DFT results

N12-SX predicts that a (10-10)-oriented film of Al1 O3 Si1 (about 8 Å thick (on the ordered crystal's own axes), with Te for the outermost O) has a theoretical smallest direct gap of 1.746 eV.
r2SCAN+D3(BJ) gives In1 Pt1 Th1 in P-62m a density of states within about 0.4 eV of the Fermi energy of 0.453 states/eV per atom.
TASK predicts that the (0001) surface of Ga4 Ir2 Sc1 in R-3m (6.9 Å film) has a density of states within about 0.2 eV of the Fermi energy of 0.518 states/eV per atom.
MS2 gives Br1 Ce1 Cs2 I5 in Cm (remark: doubtful: it includes the strain energy of another functional's geometry) a formation enthalpy of -1.61 eV atom⁻¹.